DFT results

compound  symmetry  case  functional  result
Nb2CrFe3(10-10) slab  P63/mmc, No. 194  4.2 Å film  MACE-MPA-0 (machine-learned potential)  surface energy 2.39 J/m²
Pt3Ni4Al7  P4/mmm  -  DFT-PBEsol  formation energy -0.78 eV per atom